Simulation summary

According to r²SCAN, a Ga atom (bonded to 4 O; 3.51 Å from the defect) at interstitial H (charge -1; as a hydroxyl; nearest metals Ga at 2.5 Å, Zn at 2.6 Å, Ga at 2.7 Å, Zn at 2.7 Å and Zn at 2.7 Å) in amorphous gallium zinc oxide with an atomic Ga:Zn ratio of 1:2 (remark: not checked against measurements; a learned potential made the glass; metals trap two of the electrons, and in HSE06 such forms are almost never as stable as charge +1; without the cell's charged background, about 0.2 eV higher per unit of positive charge; with the core hole its sign may differ) has a Ga 1s BE shift (initial state only) vs. mean Ga BE of the defect-free film of -0.46 eV and an initial-state Ga 1s core-level binding energy shift relative to the same atom in the defect-free structure of 0.02 eV. At the HSE level, Cr in an interstitial position paired with a substitutional C atom in diamond cubic Si (μ_tot(q = +1) = 5 μB, μ_tot(q = 0) = 4 μB, q = 0 in a metastable atomic configuration) (remark: the pair isn't bound at some charges; a lower electronic state isn't ruled out; such energies were too low in their lab check) shows a vertical optical ionization energy, electron to the conduction band, initial charge state 0 of 0.20 eV, a vertical luminescence energy for valence-band hole capture, initial defect charge 0 of 0.94 eV and a vertical excitation energy from the VBM to the defect level, initial charge state +1 of 1.10 eV.